DFT results

Within DFT-HSE06, the (010) surface of RhAsP (space group P21/c) (11.8 Å film) is found to have an electron affinity of 4.92 eV.